Crystal; System; Theory; Remark; Relative enthalpy at 298 K (vs. separated reactants) [kJ mol⁻¹]
encounter complex of MoI4 and (CH3)3CNH2 in the gas-phase protolysis yielding Mo((CH3)3CNH)I3 and HI; triplet spin state; PW6B95-D3(BJ)//ωB97X-D3(BJ); not checked against measurements; -82.0
product complex of the gas-phase ligand exchange Rh(hfac)(CO)2 + SiH(CH3)3 → RhH(CO)2 + Si(CH3)3(OC(CF3)(CHC(CF3)(O))); "singlet; hfac: hexafluoroacetylacetonate"; PBE0-D3(BJ)//ωB97X-D3(BJ); not checked against measurements; 24.0
Ta(CH3)3Cl2···SiCl2 reactant complex on the gas-phase insertion pathway to Ta(SiCl3)(CH3)3Cl; multiplicity: singlet; r2SCAN-D4//ωB97X-D3(BJ); not checked against measurements; -13.7
reactant complex of the gas-phase abstraction Ni(acac)2 + NH2 → Ni(CH3C(O)CHC(CH2)O)(acac) + NH3; "quartet; acac: acetylacetonate"; ωB97M-V//ωB97X-D3(BJ); "not checked against measurements; a ground state's spin is unsure"; -64.6